First-principles data

According to r²SCAN, NaCuBrI (11-20) (P3m1, No. 156) (10.8 Å thick film) has a calculated smallest direct gap of 2.288 eV.
According to HISS, WAlO₄ (010) (P2₁/c, No. 14) (9.0 Å thick film) (remark: doubtful) has a calculated smallest direct gap of 0.589 eV.
According to r²SCAN, a free-standing 2D crystal of CaTlTeI (R3m, No. 160) (2L) has a calculated smallest direct gap of 1.129 eV.
At the PBEsol+D3 level, NaAlSe₂ (110) (I-42d, No. 122) (4.7 Å thick film) shows a calculated smallest direct gap of 2.996 eV.
According to HISS, Cd₂SnS₂Se (11-20) (P3m1, No. 156) (7.9 Å thick film) has a calculated smallest direct gap of 1.542 eV.
According to HSE, trihafnium tetranitride (11-20) (R-3m, No. 166) (6.8 Å thick film) has a calculated smallest direct gap of 2.217 eV. In experiments on bulk Hf3N4 (cubic (c-Hf3N4), I-43d), the band gap is 1.8 eV.
At the HSE level, BaPtTeO₆ (11-20) (P312, No. 149) (7.9 Å thick film) (remark: doubtful: the cells may differ in a second way, such as a distortion that only some of them made, so their differences needn't come from the stated change) shows a calculated smallest direct gap of 2.147 eV.
At the HISS+SOC level, NaLi₂Sb (110) (Fm-3m, No. 225) (21.5 Å thick film) shows a calculated smallest direct gap of 1.440 eV.
According to BEEF-vdW, Ga₃PAs₂ (Cmc2₁, No. 36) has a calculated smallest direct gap of 0.801 eV.
According to HSE, a (100) slab of SrInAlTe₄ (approximately 12 Å thick, indexed in the ordered unit cell, with S on the outermost Te sites) has a calculated smallest direct gap of 2.174 eV.
At the HSE06+D3 level, a free-standing 2D crystal of ordered SnMoS₂.₅Se₁.₅ (Cm, No. 8) (2L) shows a calculated smallest direct gap of 0.717 eV.
According to LDA, CaLaCuTe₃ (010) (P2₁/m, No. 11) (4.3 Å thick film) has a calculated smallest direct gap of 1.685 eV.